DFT results

amorphous Si₄O₅N₂ network, one Ar atom by r2SCAN+rVV10 (remark: not checked against measurements; a learned potential made the glass) → barrier to permeation (highest point of the easiest path through the glass, relative to the free gas, median over 5 cells) 2.15 eV, barrier to permeation with zero-point energy (highest point of the easiest path through the glass, relative to the free gas, median over 5 cells) 2.18 eV, barrier to diffusion (highest point of the easiest path through the glass, relative to the lowest site, median over 5 cells) 2.42 eV, barrier to diffusion with zero-point energy (highest point of the easiest path through the glass, relative to the lowest site, median over 5 cells) 2.44 eV
organosilicate glass (SiCOH) with CH3/Si = 2/3 (Si₂₇C₁₈O₄₅H₅₄ model), one Xe atom, bottleneck geometry for a single cell: centre to nearest atom of the empty glass 1.86 Å, shortest guest–glass separation Xe···H 3.00 Å by rev-vdW-DF2 on r2SCAN+rVV10 geometries (remark: not checked against measurements; the glass is a bond-switching model; one of the path's saddles is unconfirmed, so the barrier may be too low; a lower path may be missing) → barrier to permeation (highest point of the easiest path through the glass, relative to the free gas) 0.59 eV, barrier to diffusion (highest point of the easiest path through the glass, relative to the lowest site) 0.75 eV
B- and P-doped silica glass with B:P:Si = 3:2:14 (simulated as Si₂₈B₆P₄O₇₅), one Kr atom, at the bottleneck of one cell, ring of 7 Si, 1 B and 8 O atoms, centered 1.66 Å from the nearest atom of the unperturbed glass, shortest contact Kr–B 2.58 Å by PBE0-D3(BJ) on r2SCAN+rVV10 geometries (remark: not checked against measurements; the glass is a bond-switching model) → barrier to permeation (highest point of the easiest path through the glass, relative to the free gas) 2.43 eV, barrier to diffusion (highest point of the easiest path through the glass, relative to the lowest site) 2.69 eV
organosilicate glass (SiCOH) with CH2 as a quarter of its bridges (modelled as Si32C16O48H32), one HF molecule, at one cell's bottleneck, in a ring of 7 Si and 7 O atoms, centred 2.42 Å from the nearest atom of the undisturbed glass, closest contact H to O 1.59 Å by r2SCAN on r2SCAN+rVV10 geometries (remark: not checked against measurements; the glass is a bond-switching model) → barrier to permeation (highest point of the easiest path through the glass, relative to the free gas) -0.08 eV, barrier to diffusion (highest point of the easiest path through the glass, relative to the lowest site) 0.39 eV
a-C:H (36 at.% H, C₉₆H₅₄), one He atom, bottleneck of a single cell, C26 ring, center 1.47 Å from nearest unperturbed host atom, min. contact He–H 1.81 Å by rev-vdW-DF2 on r2SCAN+rVV10 geometries (remark: not checked against measurements; the glass is a bond-switching model) → barrier to permeation (highest point of the easiest path through the glass, relative to the free gas) 0.56 eV, barrier to diffusion (highest point of the easiest path through the glass, relative to the lowest site) 0.62 eV
amorphous Si₃₆O₇₅H₆ cell representing SiO₂ with one OH per six silicon atoms, one H2 molecule by rev-vdW-DF2 on r2SCAN+rVV10 geometries (remark: not checked against measurements; the glass is a bond-switching model) → barrier to permeation (highest point of the easiest path through the glass, relative to the free gas, median over 5 cells) 0.38 eV, barrier to diffusion (highest point of the easiest path through the glass, relative to the lowest site, median over 5 cells) 0.52 eV
a-SiO₂ after densification, one H2 molecule by rev-vdW-DF2 on r2SCAN+rVV10 geometries (remark: not checked against measurements; the glass is a bond-switching model) → barrier to permeation (highest point of the easiest path through the glass, relative to the free gas, median over 5 cells) 0.78 eV, barrier to diffusion (highest point of the easiest path through the glass, relative to the lowest site, median over 5 cells) 0.85 eV
Si₄₀C₄₄H₆₀ model of a-SiC:H at 42 at% H, one Ar atom, bottleneck geometry for a single cell: centre to nearest atom of the empty glass 1.6 Å, shortest guest–glass separation Ar···H 2.02 Å by PBE0-D3(BJ) on r2SCAN+rVV10 geometries (remark: not checked against measurements; the glass is a bond-switching model) → barrier to permeation (highest point of the easiest path through the glass, relative to the free gas) 1.27 eV, barrier to diffusion (highest point of the easiest path through the glass, relative to the lowest site) 1.21 eV
amorphous Si-O-C network in which 9% of the atoms are C and none are H (model stoichiometry Si₄₂C₁₀O₆₄), one HF molecule, in the ring of 8 Si, 2 C and 6 O forming one cell's limiting constriction, whose centre lies 1.92 Å from the nearest atom of the undistorted network, shortest contact 1.54 Å for H···O by PBE0-D3(BJ) on r2SCAN+rVV10 geometries (remark: not checked against measurements; the glass is a bond-switching model; for the intact gas, which may also react with the glass) → barrier to permeation (highest point of the easiest path through the glass, relative to the free gas) 1.41 eV, barrier to diffusion (highest point of the easiest path through the glass, relative to the lowest site) 1.85 eV
organosilicate glass (SiCOH) with one methyl group to each Si (modelled as Si22C22O33H66), one NH3 molecule by rev-vdW-DF2 on r2SCAN+rVV10 geometries (remark: not checked against measurements; the glass is a bond-switching model; in some cells what the saddle joins is unconfirmed, or the barrier is only a lower bound for its path, or a lower path may be missing, or one of the path's saddles is unconfirmed, so the barrier may be too low, or the top is approximate, as no saddle converged, or the gas only turns or shifts at the saddle) → barrier to permeation (highest point of the easiest path through the glass, relative to the free gas, median over 5 cells) 0.06 eV, barrier to diffusion (highest point of the easiest path through the glass, relative to the lowest site, median over 5 cells) 0.43 eV
amorphous Si₂N₂O network, one Ne atom, in the ring of 6 Si, 5 N and 1 O forming one cell's limiting constriction, whose centre lies 1.92 Å from the nearest atom of the undistorted network, shortest contact 2.19 Å for Ne···O by r2SCAN on r2SCAN+rVV10 geometries (remark: not checked against measurements; a learned potential made the glass) → barrier to permeation (highest point of the easiest path through the glass, relative to the free gas) 1.49 eV, barrier to diffusion (highest point of the easiest path through the glass, relative to the lowest site) 1.57 eV
hydrogenated amorphous silicon, with 10% H (modelled as H12Si108), one CH4 molecule, at one cell's bottleneck, in a ring of 11 Si atoms, centred 0.84 Å from the nearest atom of the undisturbed glass, closest contact H to H 1.86 Å by PBE0-D3(BJ) on r2SCAN+rVV10 geometries (remark: not checked against measurements; a learned potential made the glass) → barrier to permeation (highest point of the easiest path through the glass, relative to the free gas) 3.06 eV, barrier to diffusion (highest point of the easiest path through the glass, relative to the lowest site) 2.59 eV
amorphous SiBCN with 8% H (modelled as Si28B24N54C8H10), one triplet O2 molecule by r2SCAN on r2SCAN+rVV10 geometries (remark: not checked against measurements; the glass is a bond-switching model; the search can miss sites where the gas takes an electron or reacts; for the intact gas, which may also react with the glass; may be too low, as a cell with no path isn't counted; in some cells another electronic state may be lower, or the gas reacts beyond the saddle, or counted from a lower form of the glass, or the gas is partly an ion, which semilocal DFT favours, or some of the gas's spin passes to the glass) → barrier to permeation (highest point of the easiest path through the glass, relative to the free gas, median over 4 cells) 1.31 eV
amorphous Ta₂O₅ network, one Ar atom, single-cell bottleneck in a ring containing 5 tantalum and 5 oxygen atoms, center-to-nearest-atom distance 1.35 Å in the pristine glass, closest approach 2.48 Å between Ar and O by PBE0-D3(BJ) on r2SCAN+rVV10 geometries (remark: not checked against measurements; a learned potential made the glass; bonds of the glass change) → barrier to permeation (highest point of the easiest path through the glass, relative to the free gas) 3.83 eV, barrier to diffusion (highest point of the easiest path through the glass, relative to the lowest site) 4.12 eV
amorphous organosilicate dielectric (SiCOH) averaging 0.33 methyl groups per silicon atom (simulated as Si₃₀C₁₀O₅₅H₃₀), one Xe atom by rev-vdW-DF2 on r2SCAN+rVV10 geometries (remark: not checked against measurements; the glass is a bond-switching model; in some cells the top is approximate, as no saddle converged) → barrier to permeation (highest point of the easiest path through the glass, relative to the free gas, median over 5 cells) 0.89 eV, barrier to diffusion (highest point of the easiest path through the glass, relative to the lowest site, median over 5 cells) 1.30 eV
SiN:H (amorphous, H content 20 at.%, model Si₄₄N₆₂H₂₆), one Kr atom, one cell's bottleneck, 9 Si/9 N ring, center 1.71 Å from nearest undisplaced glass atom, min. contact Kr–H 2.30 Å by r2SCAN+rVV10 (remark: not checked against measurements; the glass is a bond-switching model) → barrier to permeation (highest point of the easiest path through the glass, relative to the free gas) 2.18 eV, barrier to diffusion (highest point of the easiest path through the glass, relative to the lowest site) 2.57 eV, zero-point correction to the barrier to permeation 0.02 eV
phosphosilicate glass (PSG) with P:Si = 1:8 (Si₃₂P₄O₇₄ model), one Ne atom, in the ring of 9 Si, 1 P and 10 O forming one cell's limiting constriction, whose centre lies 2.21 Å from the nearest atom of the undistorted network, shortest contact 2.49 Å for Ne···O by PBE0-D3(BJ) on r2SCAN+rVV10 geometries (remark: not checked against measurements; the glass is a bond-switching model) → barrier to permeation (highest point of the easiest path through the glass, relative to the free gas) 0.40 eV, barrier to diffusion (highest point of the easiest path through the glass, relative to the lowest site) 0.49 eV
amorphous Si₃N₄ network, one He atom by r2SCAN+rVV10 (remark: not checked against measurements; a learned potential made the glass) → barrier to permeation (highest point of the easiest path through the glass, relative to the free gas, median over 5 cells) 2.21 eV, barrier to permeation with zero-point energy (highest point of the easiest path through the glass, relative to the free gas, median over 5 cells) 2.30 eV, barrier to diffusion (highest point of the easiest path through the glass, relative to the lowest site, median over 5 cells) 2.10 eV, barrier to diffusion with zero-point energy (highest point of the easiest path through the glass, relative to the lowest site, median over 5 cells) 2.15 eV
amorphous Al₂SiO₅ network, one Ar atom, in the ring of 4 Al, 2 Si and 6 O forming one cell's limiting constriction, whose centre lies 1.58 Å from the nearest atom of the undistorted network, shortest contact 2.51 Å for Ar···O by r2SCAN on r2SCAN+rVV10 geometries (remark: not checked against measurements; a learned potential made the glass; bonds of the glass change) → barrier to permeation (highest point of the easiest path through the glass, relative to the free gas) 4.01 eV, barrier to diffusion (highest point of the easiest path through the glass, relative to the lowest site) 3.61 eV
sp²-bonded a-BN, one Kr atom, in a ring of 7 B and 7 N atoms at the bottleneck of a single cell, with a closest contact of 1.93 Å (Kr–B), centered 0.92 Å from the nearest atom in the unperturbed amorphous structure by r2SCAN+rVV10 (remark: not checked against measurements; the glass is a bond-switching model; bonds of the glass change) → barrier to permeation (highest point of the easiest path through the glass, relative to the free gas) 6.45 eV, barrier to diffusion (highest point of the easiest path through the glass, relative to the lowest site) 6.71 eV, zero-point correction to the barrier to permeation 0.03 eV
amorphous HfSiO₄ network, one Ar atom, in the ring of 2 Hf, 6 Si and 8 O forming one cell's limiting constriction, whose centre lies 1.48 Å from the nearest atom of the undistorted network, shortest contact 2.48 Å for Ar···O by r2SCAN on r2SCAN+rVV10 geometries (remark: not checked against measurements; a learned potential made the glass; bonds of the glass change) → barrier to permeation (highest point of the easiest path through the glass, relative to the free gas) 1.64 eV, barrier to diffusion (highest point of the easiest path through the glass, relative to the lowest site) 1.74 eV
amorphous TiO2, one Ne atom, at one cell's bottleneck, in a ring of 7 Ti and 7 O atoms, centred 1.62 Å from the nearest atom of the undisturbed glass, closest contact Ne to O 2.18 Å by rev-vdW-DF2 on r2SCAN+rVV10 geometries (remark: not checked against measurements; a learned potential made the glass; bonds of the glass change; the barrier is only a lower bound for its path) → barrier to permeation (highest point of the easiest path through the glass, relative to the free gas) 2.10 eV, barrier to diffusion (highest point of the easiest path through the glass, relative to the lowest site) 1.75 eV
hydrogenated a-SiCN containing 21 atom % H (Si₄₆N₃₂C₂₆H₂₈ supercell), one N2 molecule by r2SCAN+rVV10 (remark: not checked against measurements; the glass is a bond-switching model; for the intact gas, which may also react with the glass; may be too low, as a cell with no path isn't counted; in some cells the gas only turns or shifts at the saddle, or the gas is partly an ion, which semilocal DFT favours, or the top is approximate, as no saddle converged) → barrier to permeation (highest point of the easiest path through the glass, relative to the free gas, median over 4 cells) 2.02 eV, barrier to permeation with zero-point energy (highest point of the easiest path through the glass, relative to the free gas, median over 4 cells) 2.08 eV
amorphous HfO₂ network, one Ne atom, single-cell bottleneck in a ring containing 4 hafnium and 4 oxygen atoms, center-to-nearest-atom distance 1.47 Å in the pristine glass, closest approach 2.12 Å between Ne and O by r2SCAN on r2SCAN+rVV10 geometries (remark: not checked against measurements; a learned potential made the glass; bonds of the glass change) → barrier to permeation (highest point of the easiest path through the glass, relative to the free gas) 3.05 eV, barrier to diffusion (highest point of the easiest path through the glass, relative to the lowest site) 2.85 eV
amorphous SiOCN with 11% H (modelled as Si40O40N18C10H14), one HCl molecule, at one cell's bottleneck, in a ring of 8 Si, 1 C, 2 N and 5 O atoms, centred 2.19 Å from the nearest atom of the undisturbed glass, closest contact H to H 2.09 Å by r2SCAN+rVV10 (remark: not checked against measurements; the glass is a bond-switching model; for the intact gas, which may also react with the glass) → barrier to permeation (highest point of the easiest path through the glass, relative to the free gas) 0.46 eV, barrier to diffusion (highest point of the easiest path through the glass, relative to the lowest site) 0.97 eV, zero-point correction to the barrier to permeation 0.07 eV
amorphous GeS₂ network, one Ar atom, single-cell bottleneck in a ring containing 9 germanium and 9 sulfur atoms, center-to-nearest-atom distance 2.43 Å in the pristine glass, closest approach 3.12 Å between Ar and S by r2SCAN+rVV10 (remark: not checked against measurements; a learned potential made the glass; the top is approximate, as no saddle converged) → barrier to permeation (highest point of the easiest path through the glass, relative to the free gas) 0.33 eV, barrier to diffusion (highest point of the easiest path through the glass, relative to the lowest site) 0.58 eV, zero-point correction to the barrier to permeation 0.01 eV